ordered Mg0.25Cd0.75Te in P-43m
functional: r2SCAN
magnetization M: 0.00 μ_B/atom

Sn7RhBa24O40 in I-4
functional: r2SCAN
remark: the magnetic order is undecided
magnetization M: 0.01 μ_B/atom

Pb3Sb2Te2S4 in R-3m
functional: r2SCAN+rVV10
magnetization M: 0.00 μ_B/atom

V3LaO9 in P21/m
functional: HSE06
magnetization M: 0.00 μ_B/atom